ωB97M-V//r2SCAN+rVV10 run on α-cristobalite SiO2(101) with 4.9 single silanols per nm², reaction Ge-O-H* + HfCl4 → Ge-O-HfCl3* + HCl (next cycle's ligand exchange; following O-H* + GeCl4 → O-GeCl3* + HCl and then O-GeCl3* + H2O → O-GeCl2(OH)* + HCl and then O-GeCl2(OH)* + H2O → O-GeCl(OH)2* + HCl and then O-GeCl(OH)2* + H2O → O-Ge(OH)3* + HCl; the grafted Ge is bonded to one O of the surface), 1.63 nm² cell (remark: not checked against measurements) finished: adsorption energy before reaction (negative if bound) = -1.61 eV, reaction energy (from the separated reactants to the separated products) = -0.42 eV, reaction energy (from the separated reactants to the separated products, at the best site found) = -0.66 eV, reaction energy (from the separated reactants to the adsorbed products, before desorption) = -0.87 eV, desorption energy of the gaseous product = 0.44 eV
ωB97M-V//r2SCAN+rVV10 with a CCSD(T) cluster correction run on Si(100)-(2×1):H with one H on each dimer atom, etch step (*O)(*Si)(*SiH)SiH + HCl(g) → (*O)(*Si)SiHCl + *SiH2 (HCl breaking the Si-Si dimer bond; O inserted in one of its back bonds), A = 1.18 nm² per surface cell (remark: not checked against measurements) finished: adsorption energy before reaction (negative if bound) = -0.29 eV, reaction energy (from the separated reactants to the product) = -1.31 eV